Computed values

According to binary-encounter-Bethe (BEB) theory on G0W0 levels//ωB97X-D3(BJ), gaseous BeF (name: beryllium monofluoride) (remark: not checked against measurements) has a total cross section for ionization by electron impact at 10 eV of 0.106 Å², a total cross section for ionization by electron impact at 12 eV of 0.346 Å², a total cross section for ionization by electron impact at 15 eV of 0.644 Å², a total cross section for ionization by electron impact at 20 eV of 1.26 Å², a total cross section for ionization by electron impact at 30 eV of 2.15 Å² and a total cross section for ionization by electron impact at 50 eV of 2.87 Å².
According to binary-encounter-Bethe (BEB) theory on G0W0 levels//ωB97X-D3(BJ), gaseous V(OH)3 (name: trihydroxovanadium) (remark: not checked against measurements) has a total cross section for ionization by electron impact at 10 eV of 0.0798 Å², a total cross section for ionization by electron impact at 12 eV of 0.284 Å², a total cross section for ionization by electron impact at 15 eV of 1.42 Å², a total cross section for ionization by electron impact at 20 eV of 3.47 Å², a total cross section for ionization by electron impact at 30 eV of 6.40 Å² and a total cross section for ionization by electron impact at 50 eV of 9.16 Å².
According to binary-encounter-Bethe (BEB) theory on G0W0 levels//ωB97X-D3(BJ), gaseous HfCl3(hmds) (name: (bis(trimethylsilyl)amido)trichlorohafnium) (remark: not checked against measurements) has a total cross section for ionization by electron impact at 10 eV of 0.0309 Å², a total cross section for ionization by electron impact at 12 eV of 0.766 Å², a total cross section for ionization by electron impact at 15 eV of 5.52 Å², a total cross section for ionization by electron impact at 20 eV of 15.9 Å², a total cross section for ionization by electron impact at 30 eV of 29.8 Å² and a total cross section for ionization by electron impact at 50 eV of 40.2 Å².
According to binary-encounter-Bethe (BEB) theory on G0W0 levels//ωB97X-D3(BJ), gaseous V(SH)2 (name: bis(sulfanyl)vanadium) (remark: not checked against measurements) has a total cross section for ionization by electron impact at 10 eV of 0.122 Å², a total cross section for ionization by electron impact at 12 eV of 1.38 Å², a total cross section for ionization by electron impact at 15 eV of 3.48 Å², a total cross section for ionization by electron impact at 20 eV of 6.55 Å², a total cross section for ionization by electron impact at 30 eV of 10.3 Å² and a total cross section for ionization by electron impact at 50 eV of 12.7 Å².